Simulation summary

Within r2SCAN, Nb₂V₄Co₃C₃ (C2/c, monoclinic) is found to have an average volume per atom of 11.5 Å^3/atom.
Sr₆SbAs₂I₃ (C2/m, monoclinic) was studied in r2SCAN+rVV10, where its Sr–As nearest-neighbor distance equals 3.08 Å, its Sr–Sb nearest-neighbor distance equals 3.22 Å and its Sr–I nearest-neighbor distance equals 3.47 Å.
Sr2SiSe2S2 (P21/m) was studied in HSE06, where its theoretical bandgap equals 3.23 eV.
Zr₅CBi₃ (P6₃/mcm, hexagonal) was studied in r2SCAN, where its ε′(633 nm) equals 3.3 and its imaginary relative permittivity (2nk) at 633 nm equals 23.
Tl₂PbNiO₆ (C2, monoclinic) was studied in r2SCAN+U, where its formation enthalpy equals -0.95 eV atom⁻¹.
KLiMn₂Si₄O₁₂ (C2/m, monoclinic) was studied in r2SCAN+U, where its hole effective mass along a equals 36 m_0.
K2MnSnTe4 (I-42m) was studied in r2SCAN+rVV10, where its avg. Bader vol. (K) equals 21.5 Å^3, its avg. Bader vol. (Mn) equals 16.8 Å^3, its avg. Bader vol. (Sn) equals 24.0 Å^3 and its avg. Bader vol. (Te) equals 45.4 Å^3.
Sc4NbZn5 (P4/mmm) was studied in r2SCAN, where its formation enthalpy equals -0.31 eV atom⁻¹.